crystal & symmetry & system & method & remark & result \\
\hline
β-Si$_3$N$_4$ & - & point defect $\mathrm{H_{i}}$, charge -1, Cs symmetry, local vibrational mode: the 3rd highest of 3, a bend or wag of H across its bonds to Si and Si & HSE06 at r2SCAN's lattice & - & ω$_{harm}$ 1457 cm-1 \\
InGaZnO$_4$ in the amorphous state & - & Zn atom (bonded to 5 O at 2.05 to 2.22 Å), defect-free, quenched sample 6 & r2SCAN with semicore states & such values missed their lab check; a learned potential made the glass & ⁶⁷Zn quadrupolar coupling constant C_Q 16.3 MHz \\
tetragonal BaTiO$_3$(001) film (space group P4mm) between two short-circuited SrO-terminated SrRuO$_3$(001) electrodes & - & 17 cation planes thick, ending in TiO2, cubic perovskite SrRuO3 strained to fit the film, abrupt single-domain model, with Zr in place of all the outermost cations at its top interface, polarized away from the top interface, at the interface that the polarization points away from & r2SCAN+rVV10 & not checked against measurements & N$_{contacts}$/A for Zr(film)–O(electrode) 6.4 per nm²; shortest contact distance between film Zr and electrode O atoms 2.19 angstrom; mean interfacial bond length between film Zr and electrode O 2.19 angstrom; N$_{contacts}$/A for O(film)–Sr(electrode) 25.4 per nm²; shortest contact distance between film O and electrode Sr atoms 2.75 angstrom; mean interfacial bond length between film O and electrode Sr 2.75 angstrom \\
a single Cu adatom on two layers of pseudomorphic Al on Ru(0001) & - & - & r2SCAN+rVV10 & the adatom is metastable, as it's lower once it enters or rearranges the surface; the added element's arrangement is assumed & adatom–Al bond length (shortest) at the most stable site 2.36 angstrom; adsorption height at the most stable site, measured from the clean surface's topmost atom 1.69 angstrom; absolute Hirshfeld spin moment of the adatom at its most stable site 0.00 μB \\
Pca21-phase ZrO$_2$ with yttrium on 6.25% of its cation sites, 1.56% of its O sites vacant to compensate and a further 1.56% vacant without compensation & - & stress-free, one quasi-random Zr30Y2O62 cell, single domain, axis 1 the long one and 3 along the polarization as counted from fluorite & hybrid DFT (HSE06) & not checked against measurements & stress-form piezoelectric constant (e33) -1.22 C/m²; stress-form piezoelectric constant (e31) -1.22 C/m²; stress-form piezoelectric constant (e32) -1.42 C/m²; stress-form piezoelectric constant (e15) -0.17 C/m²; stress-form piezoelectric constant (e24) 0.67 C/m² \\
monoclinic ZrO$_2$ & - & point defect $\mathrm{As_{O}}$, charge +1, on the O site with 3 Zr at 2.05 to 2.16 Å, atom: O with 1 As at 1.97 Å and 3 Zr at 2.13 to 2.35 Å, 2.0 Å from the defect & DFT (r2SCAN) & - & O Bader charge q (ground state) -1.27 e; Δq$_{Bader}$(O) relative to the pristine bulk 0.03 e \\
SiH$_3$SiH$_2$ adsorbed on a (111) iridium surface already carrying 1.9 acetylacetonate groups per square nanometer & - & 1.61 nm² cell, acac: acetylacetonate & rev-vdW-DF2 & an adsorbed state may be short-lived; only a state on top of the layer, and a chemisorbed one may have been missed & maximum Si-H bond length within the adsorbate 1.50 angstrom; d(Si–Si) in the adsorbate 2.34 angstrom \\
free-standing rock-salt (Fm-3m) MgO(110) slab with 10 cation layers & - & 2×2 cell, with 2 × (O replaced by 2 F) on each face per 50 Å² cell & r2SCAN+rVV10 & not checked against measurements & in-plane surface stress τ in the direction of the 5.92 Å cell vector (positive in tension) -2.53 N/m; surface stress perpendicular to the 5.92 Å cell edge (tensile positive) 1.11 N/m; shear surface stress abs(f$_{12}$) (axis 1 along the 5.92 Å lattice vector) 0.34 N/m \\
gas-phase reaction BiH2(SMe) → BiH + MeSH & - & - & PBE0-D3(BJ) & not checked against measurements; the products need a change of spin & ΔH‡ (298 K), one step 109.9 kJ/mol; one-step activation entropy at 298 K and 1 bar 3 J/(mol K) \\
the reaction SiH2Cl* → SiH2* + Cl* on Mo(111) & - & - & optB88-vdW//rev-vdW-DF2 & the same calculation in rev-vdW-DF2 missed its lab check; no saddle was found on the path & barrier along the proposed path, relative to the adsorbed reactant 0.00 eV \\
antiphase boundary on (0 0 1) with displacement vector 1/2[1 -1 0] in L12 Al3Sc & - & - & RPBE & not checked against measurements & APB energy 0.285 J m-2 \\
bixbyite In2O3 & Ia-3 & vacancy on O's site, charge +2, no free-carrier scattering, 1e20 defects/cm³ & r2SCAN + T-matrix and Boltzmann transport & this method missed its lab check on dopants that give free carriers; the defect's scattering is probably a little low; the change in the bonds probably reaches beyond the atoms calculated; a lower structure may have been missed; this charge state may not be the stable one & relative lowering of the 300 K lattice thermal conductivity 14 %; Δ(1/κ) at room temperature 12 m K/kW \\
aqueous cleavage of the B-O bond of [B(OH)F2-OSiH3]⁻ (a cluster model of borosilicate glass) by water & - & 3 further explicit waters, in pure water, dissociative path & DLPNO-CCSD(T)/CBS//B3LYP-D4 plus ωB97M-V/SMD solvation & this method missed its lab check; no saddle was found, so a constrained structure stands in for it; in ωB97M-V/SMD it lies below a neighboring minimum, so is no barrier from that side & Gibbs free energy of TS2 (B–O bond formation) relative to the separated reactants at 25 °C 89.5 kJ/mol \\
GeAsSe & Pnna & point defect $\mathrm{P_{i}}$ & G₀W₀@r2SCAN + r2SCAN+rVV10 relaxation energies & a lower state may be missing; not converged with the cell's size; not checked against measurements & (0/−) defect level above the top of the valence band 1.15 eV \\
polar Pca2₁ ZrO$_2$ containing La on 6.25% of cation sites together with compensating O-site vacancies on 1.56% of O sites & - & (001) film at -2% biaxial strain, one quasi-random Zr30La2O63 cell, single domain, axis 1 the long one and 3 along the polarization as counted from fluorite & DFT (r2SCAN) & not checked against measurements; functionals disagree widely & stress-form piezoelectric constant (e33) -0.81 C/m² \\
gaseous GaMe(NH2)⁻ & - & singlet, anion of: amido(methyl)gallium & ωB97X-D3(BJ) & - & Hirshfeld charge on Ga -0.23 e; total Hirshfeld charge of the methyl group -0.40 e; q$_{Hirshfeld}$(NH2 ligand) -0.37 e \\
a free-standing (111) film of 8 cation layers cut from polar orthorhombic (Pca21) HfO2 & - & polar axis c, in-plane lattice relaxed, with areas as cut, bare & r2SCAN on r2SCAN+rVV10 geometries & not checked against measurements; includes the effect of the field from its faces' net charge & slab energy in excess of the bulk crystal divided by the total area of both surfaces 1.607 J m-2; excess energy over the monoclinic bulk crystal (space group P21/c) 343.3 meV per cation \\
otherwise H-terminated Ge(110) & - & reaction SiH3* + H* → SiH2* + H2(g) (elimination from an adsorbed fragment; the group's H leaves with the other site's H) at two bonded surface atoms (Ge-SiH3 and Ge-H), 1.36 nm² cell & HSE06-D3(BJ)//r2SCAN+rVV10 & not checked against measurements; other bonds change too & energy change of reaction, final state = separated products 1.69 eV; reaction energy, final state = products on the surface before desorption 1.62 eV; desorption energy of the gaseous product 0.08 eV \\
reaction Al(N(CH3)2)(dmap)* → Al(dmap)* + N(CH3)2* on Al-terminated θ-CuAl2(001) & - & dmap: 1-dimethylamino-2-propoxide & harmonic transition-state theory on RPBE//rev-vdW-DF2 & the saddle has no imaginary mode on a rigid slab & log10(k$_1$/s⁻¹), forward step, T = 200 °C 8.7; log10(k$_1$/s⁻¹), forward step, T = 300 °C 9.6; log10(k$_1$/s⁻¹), forward step, T = 400 °C 10.2; log10 k$_b$ (s⁻¹ per site, unit coverages) at 300 °C 8.3 \\
amorphous SiO2 with 4.1 F per nm² & - & etch step (*O)2SiF2 + CF2(g) → (*O)SiF2-CF2-*O (CF2 inserting into the Si-O back bond), at a site with one Si that starts bonded to F at 1.56, F at 1.58, O at 1.60 and O at 1.61 Å, whose 1.61 Å bond breaks, 1.45 nm² cell & r2SCAN+rVV10 & this method missed its lab check on barriers; one patch of a glass that a learned potential made; one site of one small amorphous model; the surface is metastable, as it has a lower form & intrinsic activation barrier (referenced to the adsorbed reactants) 0.54 eV; saddle-point energy relative to the separated-reactant asymptote 0.23 eV; backward activation energy E$_a$,b 0.98 eV; overall E$_a$ (max. rise from any state to a later state) 0.54 eV \\
bare β-Ga2O3(010) & - & C atom (in C5H7O2; bonded to O and 2 C; one of 2 alike) of reacted acetylacetone (enol) (split into C5H7O2 (on Ga) and H (on O)), coverage 0.73 per nm² & r2SCAN+rVV10 & the surface is metastable, as it has a lower form; other products may be lower & d_C-O 1.28 angstrom; shortest C–C bond 1.39 angstrom; d$_{max}$(C–C) 1.50 angstrom; height relative to the topmost heavy atom of the surface before adsorption 3.0 angstrom \\
wurtzite GaN with Mg on 16.7% of the cation sites and Hf on 16.7% of the cation sites & - & stress-free, one quasi-random Ga32Mg8Hf8N48 cell & hybrid DFT (HSE06) & not checked against measurements & lattice constant a 3.287 angstrom; c 5.214 angstrom \\
Si & - & ($\mathrm{B_{Si}}$–$\mathrm{Cu_{i}}$) defect complex, charge 0, C3v symmetry & RPBE at r2SCAN's lattice & further local modes may be missing & length of the shortest B–Si bond at the defect center in a supercell of 64 lattice sites with single-k-point sampling 2.071 angstrom \\
otherwise H-terminated Si(001)-(2×1) & - & reaction SiH2Cl2(g) → SiH2Cl* + Cl* (dissociative adsorption) at the two atoms of one dimer (bare Ge and bare Ge), 2.36 nm² cell & rev-vdW-DF2//r2SCAN+rVV10 & r2SCAN+rVV10 missed its lab check on barriers & transition-state energy relative to the adsorbed state 0.38 eV; ΔE$_{TS}$ with reactants at infinite separation as reference -0.01 eV; ΔE‡_rev 1.43 eV; energetic span of the reaction path (largest rise from any state to a later one) 0.38 eV \\
amorphous In-Ga-Zn oxide (In:Ga:Zn = 1:3:2) & - & O atom (neighbours Ga at 1.82 Å (which has 4 O), Ga at 1.83 Å (4 O), Zn at 2.06 Å (4 O); 3.9 Å from the defect) at an O vacancy (charge 0; the missing O was bonded to 1 In, 1 Ga and 1 Zn; nearest metals Zn at 1.7 Å, In at 2.0 Å, Ga at 2.6 Å, Zn at 3.2 Å and Ga at 3.6 Å) & HSE06 ΔSCF on r2SCAN geometries & not checked against measurements; a learned potential made the glass & core-electron binding energy shift ΔCEBE of O 1s from the O mean in the defect-free film -0.03 eV \\
amorphous In-Ga-Zn-O (In:Ga:Zn = 2:1:1) & - & O atom (bonded to 3 In and 1 Ga; 2.66 Å from the defect) at interstitial H (charge -1; as a hydroxyl; nearest metals Ga at 2.4 Å, In at 2.7 Å, In at 2.9 Å, Zn at 2.9 Å and In at 3.1 Å) & HSE06 on r2SCAN geometries & such values missed their lab check; a learned potential made the glass; the structure isn't a minimum in HSE06; it may ionize in a larger cell; metals trap two of the electrons, and in HSE06 such forms are almost never as stable as charge +1; includes a lasting rearrangement of the glass & nuclear quadrupole coupling constant C_Q of ¹⁷O -2.81 MHz \\
isolated neutral Co–Lu atom pair & - & lowest electronic state found, relative to the separate atoms & scalar-relativistic r2SCAN & not checked against measurements; r2SCAN's free Co atom has a configuration that isn't the lowest in CCSD(T) & energy relative to the separated atoms at R = 1.6 Å 1.293 eV; energy relative to the separated atoms at R = 1.8 Å -1.601 eV; energy relative to the separated atoms at R = 2 Å -2.162 eV \\
BBB adsorbed on δ-Ni$_2$Si(100) (b < a < c setting) with Ni termination & - & - & r2SCAN+rVV10//rev-vdW-DF2 & the same calculation in rev-vdW-DF2 missed its lab check & formation energy (reference species: BH$_3$(g), H$_2$(g)) -2.02 eV \\
SiHF$_3$* → SiF$_3$* + H* on Ru/Si-terminated RuSi(110) with the CsCl structure & - & - & r2SCAN+rVV10//rev-vdW-DF2 & the same calculation in rev-vdW-DF2 missed its lab check; a pose with a barely broken bond is lower; the path may rise further; it probably has a faster way to split; only an estimate, as no saddle converged & intrinsic activation energy of the surface step, from the adsorbed reactant 0.06 eV \\
interstitial H near the interface of amorphous SiO2 on amorphous InGaZnO4 & - & 0.9 Å into the amorphous InGaZnO4 from interface 1, bonded to 1 O at charge +1, bonded to 2 Ga at charge -1 & hybrid DFT (HSE06) & one site in one model; a metastable level; the glass itself may hold the carrier; this method missed its lab check & thermodynamic charge-state transition energy (0/-1) measured from the valence band top of amorphous InGaZnO$_4$ 1.68 eV; E$_c$ − E(0/-1), amorphous InGaZnO$_4$ 0.95 eV; thermodynamic charge-state transition energy (0/-1) measured from the valence band top of amorphous SiO$_2$ 2.05 eV; E$_c$ − E(0/-1), amorphous SiO$_2$ 5.42 eV \\
Ca-Hf co-doped wurtzite GaN with 25% Ca and 25% Hf on the cation sites & - & stress-free, one quasi-random Ga24Ca12Hf12N48 cell, single domain & r2SCAN+rVV10 & not checked against measurements & elastic tensor component C$_{11}$ 216 GPa; elastic tensor component C$_{12}$ 126 GPa; elastic tensor component C$_{13}$ 111 GPa; elastic tensor component C$_{33}$ 159 GPa; elastic tensor component C$_{44}$ 64 GPa \\
subsurface O interstitial at the Si-terminated NbSi$_2$(10$\bar{1}$2) surface & - & 1.0 O atoms/nm², most stable site up to 2.15 Å deep & rev-vdW-DF2 & - & height of O relative to the top atomic plane of the clean surface -1.04 angstrom; closest oxygen–silicon contact distance 1.70 angstrom; AIM atomic charge q_O -1.46 e \\